crystal; symmetry; case; theory; largest B–ligand distance in the first coordination shell [Å]; ΔV/V0 [%]
AlB2N3; #44; under an applied pressure of 10 GPa; DFT (r2SCAN); 1.619; -3.025